First-principles data

[r2SCAN] In2Al5Sb4As3 in R3m (remark: without LO-TO splitting): highest-frequency Γ mode without LO–TO splitting = 369 cm^-1
[HSE06] ordered Mg0.75Hg0.25S in P-43m, cubic, under biaxial strain of +3% in the (110) plane: theoretical lowest direct bandgap = 2.666 eV
[r2SCAN] Al2PBi in Pmc21: reciprocal of the direction-averaged inverse hole effective mass = 0.268 m_e
[PBEsol] Ag3PdAl3 in I4mm: average volume per atom = 15.6 Å3/atom